HfNCl [R-3m] by DFT-HSE06 -> formation energy -1.99 eV per atom
Li4CuNF2 [Immm] by DFT-PBEsol -> formation energy -1.47 eV per atom
Hf3FeMn2Sb6 [P-31m] by DFT-HSE06 -> net magnetic moment 1.06 μB per atom
RbCsTeF6 [P3], -0.5% biaxial strain in the (0001) plane by SevenNet-l3i5 (machine-learned potential) -> volume 20.0 Å³ per atom
YLaCN2O2 [P3m1], at 20 GPa by DFT-HSE06 -> computed band gap 5.24 eV
TiTaGe2Si2 [Amm2] by DFT-r2SCAN -> electron-phonon coupling constant λ 0.531, electrons' mean free path at 300 K 5.951 nm
CrHf2N3 [Immm] by PBEsol+DMFT -> largest lasting moment of a d shell in the paramagnet 2.378 μB, largest instantaneous moment of a d shell 2.798 μB
Ti6SnPb [Amm2] by DFT-HSE06 -> computed band gap 0.00 eV
LaAg2Ca [Fm-3m] by r²SCAN+D4 -> volume 26.0 Å³ per atom
Ti2CSi [P63/mmc], +0.5% biaxial strain in the (0001) plane by mBEEF (remark: doubtful) -> density of states within about 0.2 eV of the Fermi level 0.374 states/eV per atom
InYK2O4 [P2/m] by r²SCAN+D3(BJ) -> lowest optical phonon at the zone centre (negative if imaginary) 110.7 cm⁻¹, mean electronic relative permittivity 3.495, long-wavelength refractive index (mean over directions) 1.869
K2H2Te [C2/c] by DFT-PBEsol -> formation energy -0.61 eV per atom